PBEsol with spin-orbit coupling predicts that an α-In2Se3-type monolayer of Ga2Se3 in its polar form (the polar form is taken with its fourfold metal below and sixfold above, doped by two symmetric gates, carriers at 300 K, atoms held fixed) (remark: not checked against measurements; rough if the carriers fill a light pocket) has a Fermi level measured upward from the valence band edge for a 2D hole concentration of 10×10¹³ cm⁻² of -65 meV, a Fermi level measured upward from the valence band edge for a 2D hole concentration of 3×10¹³ cm⁻² of -4 meV, a Fermi level measured upward from the valence band edge for a 2D hole concentration of 1×10¹³ cm⁻² of 33 meV, an electron chemical potential referenced to the conduction band minimum (CBM) at n2D = 1×10¹³ cm⁻² of 80 meV and an electron chemical potential referenced to the conduction band minimum (CBM) at n2D = 3×10¹³ cm⁻² of 139 meV.

HSE06 gives C on O's site next to Cl on O's site in beta-Ga2O3 in C2/m (in its lowest form at each charge) (remark: not checked against measurements) a change in defect formation energy at -1.5% volumetric strain under hydrostatic deformation, charge state -1, Fermi level at the VBM of 347 meV, a change in defect formation energy at +1.5% volumetric strain under hydrostatic deformation, charge state -1, Fermi level at the VBM of -340 meV, a strain-induced shift in formation energy under -2% in-plane biaxial strain on (001), q = -1, EF = E_VBM of 631 meV, a strain-induced shift in formation energy under +2% in-plane biaxial strain on (001), q = -1, EF = E_VBM of -684 meV, a ΔE^f (q = -1, EF = Ev, σ ∥ [100], ε = -1%) of 84 meV and a ΔE^f (q = -1, EF = Ev, σ ∥ [100], ε = +1%) of -85 meV.

r²SCAN+rVV10 predicts that TiO2 in the rutile structure with Al on 1 of the Ti sites and H on 1 of the interstitial sites in 8 formula units (most energetically favorable configuration examined, (101) film epitaxially constrained to the RuO2 lattice, symmetry P1, ideal rutile parent-cell axes) (remark: this method missed its lab check; for one orientation of the dopants; r2SCAN+rVV10 missed a lab check of how strain shifts anatase's soft mode; undoped rutile TiO2 comes out much too soft) has a frequency of the soft mode polarized along a of 58 cm⁻¹, an ω_soft (E ∥ b) of 58 cm⁻¹, a soft-mode wavenumber along c of 110 cm⁻¹, a ratio of the soft-mode dielectric strength to the ionic permittivity along a of 0.25, a soft-mode dielectric strength normalised to the sum over all polar phonons (E ∥ b) of 0.19 and a relative weight of the soft mode in the phonon part of the permittivity (E ∥ c) of 0.12.

PBEsol ΔSCF on r²SCAN+rVV10 geometries gives a C atom (in C2H3O2; bonded to 2 O and C) of reacted acetic acid (split into C2H3O2 (on Hf) and H (on O)) on amorphous HfO2 bearing 6.7 fluorine atoms per square nanometer (0.84 nm⁻² coverage) (remark: its lab check passed, but had no case like this; one small patch, and a learned potential made the glass; the surface is metastable, as it has a lower form; other products may be lower; less sure, as electrons probably drifted into a level that the hole pulls down) a C 1s core-level binding energy (CLBE, from the surface's pre-adsorption vacuum level, aligned to one measured peak) of 294.56 eV.

RPBE ΔSCF on r²SCAN+rVV10 geometries gives a surface Ni atom (bonded to 5 Si, and to N of the adsorbate; 1.7 Å below the adsorbate-free surface's top heavy atom) beside reacted NO (split into N (on Ni and Si) and O (on Si)) on bare NiSi (010) substrate (Pnma axes, b < a, c) (0.89 nm⁻² coverage) (remark: its lab check passed, but had no case like this; the thin slab distorts; the surface is metastable, as it has a lower form; its calibration, in a metal, may not carry over; other products may be lower) an EB(Ni 2p3/2) (EF = 0, calibrated to one experimental line) of 853.20 eV.

r²SCAN on r²SCAN+rVV10 geometries gives a C atom (in C2H5Ga; bonded to 2 H, C and Ga) of reacted GaEt3 (split into C2H5Ga (on Ru) and 2 × C2H5 (on Ru)) on bare Ru(0001) (coverage 0.99 per nm²) (remark: other products may be lower) a Bader charge on C in the ground state of -0.33 e, a Bader atomic charge q(C) in the core-hole final state, hole charge counted of -1.16 e and a gain in QTAIM electron population of the adsorbate due to the core hole (exaggerates the charge transfer) of 0.84.

HSE06-D3(BJ)//r²SCAN+rVV10 predicts that the reaction O-H* + CoCp2 → O-Co(C5H5)* + CpH (CoCp2 = bis(cyclopentadienyl)cobalt) at a full inhibitor layer of acetic acid (bound by AcOH + OH* → C2H3O2* + H2O; 3.4 per nm²), less one molecule per cell, on amorphous SiO2 with 4.1 OH/nm² (in-plane cell area 1.45 nm²) (remark: not checked against measurements; its electronic state is in doubt; one patch of a glass that a learned potential made; the slab has a lower form) has a ΔE_rxn (separated reactants → separated products) of 0.03 eV.

a mean-field microkinetic model on optB88-vdW//rev-vdW-DF2 (worse than guessing on published processes) predicts that thermal ALD of RhAl on Al/Rh-terminated RhAl(110) from RhF6, then Al(N(CH3)2)3, then H2 (doses: 10 Pa for 2 s then 100 Pa for 10 s then 100 Pa for 10 s, with 5 s purges) (remark: this model missed its lab check; saturation is unsure, as dense layers rebuild the surface; growth, off the film's composition; the amount may depend on the film's assumed reach; the co-reactant alone keeps depositing its own metal; the outcome rests on a by-product's vapour pressure, which is very unsure; the cycles swing, perhaps falsely, and their mean is taken) has a net Al loading per cycle at T = 400 °C of 5.6 atoms/nm² and a net Rh loading per cycle at T = 400 °C of 2.8 atoms/nm².